NiSnTe4 [P2/m], neutral Sn vacancy, 24-atom cell by PBEsol => average outward movement of the atoms coordinating the defect site -0.067 Å, greatest distance moved by any host atom 0.242 Å
Hf₂TaNb₃C₆ [P3̄m1], neutral hafnium-site vacancy, 36-atom simulation cell by r2SCAN => average outward movement of the atoms coordinating the defect site 0.077 Å, greatest distance moved by any host atom 0.083 Å
B₃P₂As [Pmm2], neutral arsenic-on-boron antisite (site 3 of 4), 24-atom simulation cell by r2SCAN => average outward movement of the atoms coordinating the defect site 0.315 Å, greatest distance moved by any host atom 0.390 Å
Hf12ZrAl3 [P4/mmm], neutral Al-on-Hf antisite (site 4 of 5), 32-atom cell by r2SCAN => average outward movement of the atoms coordinating the defect site -0.027 Å, greatest distance moved by any host atom 0.109 Å